Computed values

Te4O9 (No. 148) | GW (G0W0 from r2SCAN) | calculated lowest direct bandgap: 4.33 eV | quasiparticle weight at the valence band maximum: 0.78 | renormalisation factor Z at the conduction-band minimum: 0.81 | bandgap calculated with spin–orbit coupling (SOC): 4.16 eV | calculated lowest direct bandgap including spin-orbit interaction: 4.30 eV
SrCrIrP2 (I-4m2) | DFT (r2SCAN) | incompressibility: 89 GPa
NaPu2F6 (No. 139) | r2SCAN+U | Pu 6d partial density of states at the Fermi level per eV per Pu atom: 0.041 | Pu 5f partial density of states at the Fermi level per eV per Pu atom: 2.73 | F 2p partial density of states at the Fermi level per eV per F atom: 0.017
ZnNiTi(PO4)3 (No. 161) | r2SCAN+U | d_NN(P–O): 1.51 Å | d_NN(Ti–O): 1.87 Å | d_NN(Ni–O): 1.92 Å | d_NN(Zn–O): 2.10 Å
Hf4NiAuP2 (No. 6) | DFT (r2SCAN) | d_NN(Ni–P): 2.30 Å | d_NN(Au–P): 2.55 Å | d_NN(Hf–P): 2.58 Å | d_NN(Hf–Ni): 2.65 Å
LiCuThSe3 (No. 63) | r2SCAN shifted to the HSE06 gap | a-axis refractive index at 589 nm: 2.94 | n_b(589 nm): 2.78 | refractive index along the c axis at 589 nm: 2.95
La4RhPtAu2 (No. 10) | DFT (r2SCAN) | Drude plasma frequency: 3.70 eV | RMS Fermi velocity: 5.17 ×10⁵ m/s | ρ·λ: 19.9 ×10⁻¹⁶ Ω m² | minimum plasma energy ħω_p: 3.42 eV | highest plasma frequency ω_p in any direction: 4.08 eV | product of resistivity and electron mean free path along the most favourable axis: 16.6 ×10⁻¹⁶ Ω m²
Tm3Ni7B2 (No. 194) | DFT (r2SCAN) | d_NN(Ni–B): 2.03 Å | minimum Ni–Ni interatomic distance: 2.48 Å | d_NN(Tm–Ni): 2.88 Å